Simulation summary

At the LAK on r²SCAN geometries level, an In atom (bonded to 5 O; 3.45 Å from the defect) at an O vacancy holding two H (charge +2; as one H on metal and a hydroxyl; the missing O was bonded to 2 In and 1 Ga; nearest metals Ga at 1.8 Å, In at 2.3 Å, In at 2.4 Å, Ga at 3.2 Å and In at 3.4 Å) in amorphous InGaZnO<sub>4</sub> with a low mass density of 5.24 g cm⁻³ (remark: such values missed their lab check, which had only other elements; a learned potential made the glass) shows a ¹¹⁵In quadrupolar coupling constant C_Q of 183 MHz.